BaSrCuGe [R3m] / r2SCAN+rVV10 / real permittivity ε′ at 633 nm 0.39 / absorptive part ε2 of the complex permittivity for 633 nm light 8.7
Hf4NiGa [I422] / r2SCAN meta-GGA / heat of formation -0.35 eV atom⁻¹